{"compound": "zircon-type ytterbium orthovanadate", "method": "PET-OMat-S (machine-learned potential)", "single-crystal elastic constant C44 [GPa]": 42.01, "VRH Poisson's ratio": 0.336, "vL (polycrystal) [km s⁻¹]": 5.791, "S-wave velocity of the polycrystalline material [km s⁻¹]": 2.881, "Debye temperature from elastic wave velocities [K]": 407.4}
{"compound": "VPt8", "space_group": "I4/mmm", "method": "rSCAN", "calculated energy band gap [eV]": 0.00}
{"compound": "lead zirconate", "space_group": "P21/m", "method": "HSE06", "calculated energy band gap [eV]": 3.87}
{"compound": "TaRu3", "space_group": "Pm-3m", "system": "with the lattice vectors of VRu3", "method": "HISS", "calculated energy band gap [eV]": 0.00}
{"compound": "BaMnSb", "space_group": "P4/nmm", "method": "HSE06", "remark": "not the ground state; doubtful: it includes the strain energy of another functional's geometry", "enthalpy of formation [eV per atom]": -0.63}
{"compound": "ordered ZrRhSb0.75As0.25", "space_group": "P-43m", "method": "M06-SX", "calculated energy band gap [eV]": 1.66}
{"compound": "uranium dialuminide", "space_group": "Fd-3m", "system": "under uniaxial strain of +1% in the [001] direction", "method": "PBEsol", "net magnetic moment μ [μB per atom]": 0.77}
{"compound": "Ba2CdO3", "space_group": "I4/mmm", "system": "with the lattice vectors of Sr2CdO3", "method": "PBEsol", "shear modulus (VRH average) [GPa]": 26.68, "Young's modulus E in the Hill approximation [GPa]": 75.38, "single-crystal elastic constant C11 [GPa]": 181.4, "single-crystal elastic constant C12 [GPa]": 137.7, "single-crystal elastic constant C13 [GPa]": 97.14}
{"compound": "hexagonal yttrium oxide", "space_group": "P-3m1", "system": "under uniaxial strain of -2% in the [11-20] direction", "expt.": "unstrained Y2O3 (cubic, Ia-3): band gap = 5.6 eV", "method": "rMGGAC", "calculated energy band gap [eV]": 4.91}
{"compound": "SnGe5Se12", "space_group": "C2", "system": "under uniaxial strain of +2% in the [100] direction", "method": "r2SCAN", "volume [Å3/atom]": 31.1}
{"compound": "Ir3Co4", "space_group": "Imm2", "method": "SevenNet-0 (machine-learned potential)", "remark": "not the ground state", "enthalpy of formation [eV per atom]": 0.06}
{"compound": "ScPd2Ga4", "space_group": "R-3m", "system": "under uniaxial strain of +2% in the [11-20] direction", "method": "r2SCAN", "volume [Å3/atom]": 16.8}
{"compound": "americium oxybromide", "system": "freestanding sheet", "method": "r2SCAN", "remark": "doubtful", "work function [eV]": 5.66}
{"compound": "L12 VRh3", "method": "vdW-DF-C09", "single-crystal elastic constant C44 [GPa]": 219.5, "VRH Poisson's ratio": 0.248, "vL (polycrystal) [km s⁻¹]": 6.784, "S-wave velocity of the polycrystalline material [km s⁻¹]": 3.927, "Debye temperature from elastic wave velocities [K]": 547.1}
{"compound": "SiSb4Se7", "space_group": "P-3m1", "method": "LDA", "enthalpy of formation [eV per atom]": -0.21}
{"compound": "Bi2S2Te", "space_group": "Immm", "method": "LDA", "volume [Å3/atom]": 30.9}
{"compound": "GeSiO4", "space_group": "I41md", "system": "+3% biaxial strain in the (001) plane", "method": "r2SCAN0", "calculated energy band gap [eV]": 6.22}
{"compound": "BiAlPAs", "space_group": "Cm", "method": "MACE-MPA-0 (machine-learned potential)", "volume [Å3/atom]": 27.2}
{"compound": "AgNCO", "space_group": "P-1", "method": "r2SCAN", "remark": "doubtful: it includes the strain energy of another functional's geometry", "enthalpy of formation [eV per atom]": 0.35}
{"compound": "Ag7Ga2", "space_group": "P-3m1", "method": "r2SCAN-L", "volume [Å3/atom]": 17.5}
{"compound": "magnesium orthotitanate", "space_group": "Imma", "system": "external pressure of 16 GPa", "method": "HSE06", "d_max from Mg to its first coordination shell [angstrom]": 2.056, "change in cell volume [%]": -8.327}
{"compound": "orthorhombic barium disilicide", "system": "under biaxial strain of -0.75% in the (010) plane", "method": "PBEsol", "hole conductivity effective mass (directional harmonic mean) [mₑ]": 0.448, "energy difference ΔE with respect to the unstrained lattice [meV atom⁻¹]": 0.663, "mean in-plane stress σ∥ (positive = tensile) [GPa]": -0.503}
{"compound": "HfZn7", "space_group": "Fm-3m", "method": "r2SCAN", "bulk modulus B [GPa]": 93}
{"compound": "PbBiSe2F", "space_group": "P4/nmm", "method": "WC", "hole conductivity effective mass (directional harmonic mean) [mₑ]": 0.356, "median energy of optical excitations [eV]": 2.026}
{"compound": "In4GeP2Te", "space_group": "I-42m", "method": "LAK", "calculated minimum vertical band gap [eV]": 0.669}
{"compound": "V4IrNi3", "space_group": "R-3m", "method": "r2SCAN", "remark": "doubtful", "volume [Å3/atom]": 12.6}
{"compound": "WFe3Ni4", "space_group": "I4/mmm", "system": "at 2 GPa", "method": "PBEsol", "a [angstrom]": 3.484, "c [angstrom]": 14.54, "density ρ [g/cc]": 11.03, "mean nearest-neighbour distance [angstrom]": 2.463, "minimum first-shell distance around W [angstrom]": 2.463, "d_max from W to its first coordination shell [angstrom]": 2.544}
{"compound": "ordered Ga0.25In0.75P0.75As0.25", "space_group": "Pm", "method": "PET-OMat-S (machine-learned potential)", "volume [Å3/atom]": 25.8}
{"compound": "ordered CsPt2Se0.5S2.5", "space_group": "Cm", "method": "PBEsol", "remark": "doubtful: two programs disagree under PBEsol", "hole conductivity effective mass (directional harmonic mean) [mₑ]": 1.273}
{"compound": "NbV2Sn6", "space_group": "C222", "method": "PBEsol", "enthalpy of formation [eV per atom]": -0.03}
{"compound": "C22H8S6", "space_group": "P-1", "method": "PBEsol+D3(BJ)", "remark": "doubtful", "hole conductivity effective mass (directional harmonic mean) [mₑ]": 3.764}
{"compound": "ZrPd2Co", "space_group": "P4/mmm", "method": "PBEsol", "enthalpy of formation [eV per atom]": -0.56}